Formula, Method, Remark, Result
amorphous Ta43Hf32Y25 oxide, r²SCAN, a learned potential made the glass, static dielectric constant ε0 19.464
amorphous silicon niobium zirconium titanium oxide (Si0.58Nb0.3Zr0.07Ti0.05O2.15), r2SCAN+rVV10, a learned potential made the glass, high-frequency relative permittivity (ε∞) 3.07; static dielectric constant ε0 8.25